Simulation summary

| Compound | Symmetry | Functional | Bulk modulus [GPa] |
|---|---|---|---|
| orthorhombic HIO3 | #19 | r2SCAN+rVV10 | 29 |
| hexagonal LiMgN2H18B3 | #176 | DFT (r2SCAN) | 18 |
| Ni2PtTe6 | C2/m | r2SCAN+rVV10 | 56 |
| β-MnB4O7 | - | r2SCAN+U | 222 |